rSCAN run on cubic InPdIrHf (F-43m, #216) finished: cell volume per atom = 17 Å^3/atom
DFT (PBEsol) run on tetragonal PdPtRhNb (I-4m2, #119) finished: bulk resistivity × MFP, directional mean = 11.69 10⁻¹⁶ Ω m², (ρλ)_ab = 13.04 10⁻¹⁶ Ω m², out-of-plane (c-axis) ρλ product = 9.676 10⁻¹⁶ Ω m², isotropic Poisson ratio (VRH) = 0.308, isotropic aggregate VP = 5.481 km s⁻¹, polycrystalline shear wave velocity = 2.887 km s⁻¹